{"compound": "Sr3SiO", "space_group": "Pnma", "system": "(121) surface", "method": "r2SCAN+rVV10", "surface energy [J/m2]": 0.8}
{"compound": "SnGa3Ag4Sc8(211) surface", "space_group": "Pm-3m", "method": "r2SCAN meta-GGA", "surface energy [J/m2]": 1.4}
{"compound": "Ni3Mg4O8(114) surface", "space_group": "I4/mmm", "method": "r2SCAN meta-GGA", "remark": "may be polar", "surface energy [J/m2]": 1.8}
{"compound": "GaCu2BTe4(001) surface", "space_group": "I-42m", "method": "r2SCAN+rVV10", "surface energy [J/m2]": 0.6}
{"compound": "CdCu2GeTeSe3(10-1) surface", "space_group": "Cm", "method": "r2SCAN+rVV10", "remark": "may be polar", "surface energy [J/m2]": 0.6}
{"compound": "Mg13Hg4Al12", "space_group": "I-43m", "system": "(530) surface", "method": "r2SCAN meta-GGA", "remark": "perhaps lowered by a distortion", "surface energy [J/m2]": 0.7}
{"compound": "MgCoSc2SbI4", "space_group": "P3m1", "system": "(0001) surface, no spin", "method": "r2SCAN+rVV10", "surface energy [J/m2]": 0.1}
{"compound": "AlRh2Fe3(103) surface", "space_group": "P4/mmm", "method": "r2SCAN meta-GGA", "surface energy [J/m2]": 2.4}
{"compound": "V4Ca5O15(0001) surface", "space_group": "P321", "method": "r2SCAN meta-GGA", "remark": "perhaps lowered by a distortion", "surface energy [J/m2]": 0.6}
{"compound": "Ni6V2O9", "space_group": "P-1", "system": "(1-10) surface", "method": "r2SCAN meta-GGA", "surface energy [J/m2]": 1.3}
{"compound": "tetragonal cesium tin iodide(112) surface", "method": "r2SCAN+rVV10", "surface energy [J/m2]": 0.2}
{"compound": "Be4Pt8Zr(310) surface", "space_group": "I4/mmm", "method": "r2SCAN meta-GGA", "surface energy [J/m2]": 1.8}
{"compound": "Ni2K2Si2O7(10-11) surface", "space_group": "P63/mcm", "method": "r2SCAN+U", "surface energy [J/m2]": 0.8}
{"compound": "melilite-type ZnCa2Ge2O7(102) surface", "method": "r2SCAN meta-GGA", "surface energy [J/m2]": 0.9}
{"compound": "BiSnCo2VTi(101) surface", "space_group": "P-4m2", "system": "no spin", "method": "r2SCAN meta-GGA", "remark": "may be polar", "surface energy [J/m2]": 1.8}
{"compound": "Be5Cu15Mg13(001) surface", "space_group": "Cm", "method": "r2SCAN meta-GGA", "surface energy [J/m2]": 0.8}
{"compound": "Ca7Zn8PdO16", "space_group": "Pmn21", "system": "(130) surface", "method": "r2SCAN meta-GGA", "surface energy [J/m2]": 1.1}
{"compound": "ZrHf2ThN4(01-18) surface", "space_group": "R-3m", "method": "r2SCAN meta-GGA", "surface energy [J/m2]": 1.5}
{"compound": "ThTl2Te3(0001) surface", "space_group": "P63/mcm", "method": "r2SCAN+rVV10", "surface energy [J/m2]": 0.3}
{"compound": "Zn2CdF6(100) surface", "space_group": "P42/mnm", "method": "r2SCAN meta-GGA", "surface energy [J/m2]": 0.6}
{"compound": "YPbSnGe", "space_group": "Cmcm", "system": "(041) surface", "method": "r2SCAN meta-GGA", "surface energy [J/m2]": 0.5}
{"compound": "AlCo3Sc2(10-10) surface", "space_group": "P63/mmc", "method": "r2SCAN meta-GGA", "surface energy [J/m2]": 1.9}
{"compound": "MoAlSi", "space_group": "C2", "system": "(111) surface", "method": "r2SCAN meta-GGA", "surface energy [J/m2]": 2.2}
{"compound": "SnGe4O9(20-1) surface", "space_group": "C2", "method": "r2SCAN meta-GGA", "surface energy [J/m2]": 1.1}
{"compound": "Ca9Sr3N8(11-20) surface", "space_group": "R-3", "method": "r2SCAN+U", "surface energy [J/m2]": 0.9}
{"compound": "G-phase Ni16Sc6Ge7(311) surface", "method": "r2SCAN meta-GGA", "surface energy [J/m2]": 2.0}
{"compound": "Ta7N9(203) surface", "space_group": "C2/m", "method": "r2SCAN meta-GGA", "surface energy [J/m2]": 1.4}
{"compound": "BiSbS4(131) surface", "space_group": "Cmc21", "method": "r2SCAN+rVV10", "surface energy [J/m2]": 0.4}
{"compound": "Ga2Pd2Ca(105) surface", "space_group": "I4/mmm", "method": "r2SCAN meta-GGA", "surface energy [J/m2]": 1.1}
{"compound": "Bi2Pd2Sr(116) surface", "space_group": "I4/mmm", "method": "DFT (PBEsol)", "remark": "perhaps lowered by a distortion", "surface energy [J/m2]": 0.6}
{"compound": "TaNb2O6", "space_group": "P-421m", "system": "(100) surface", "method": "r2SCAN meta-GGA", "surface energy [J/m2]": 1.3}
{"compound": "Gd2Pb2O7(110) surface", "space_group": "Fd-3m", "method": "r2SCAN meta-GGA", "surface energy [J/m2]": 1.3}